DFT results

Q: What does HSE06 give for an As dangling bond (backed by two Ga and one In) with O in place of the As near the interface of Al2O3 on In0.5Ga0.5As(110) (1.0 Å into the In0.5Ga0.5As from interface 2, the lower (110) face of In0.5Ga0.5As against Al2O3) (remark: one site in one model; one charge is only metastable; the defect moves or rebonds away from this site; this method missed its lab check)?
A: The E_t − E_v (-1/-2), In0.5Ga0.5As is -0.47 eV.